formula; space group; system; theory; remark; hole barrier height Φ_h from GaAs (HSE06) [eV]
CaYNiTaO6 (010); Pc; against: GaAs; band alignment (HSE06, as a correction to r2SCAN+U); about 0.4 eV less on a face of like energy; 2.37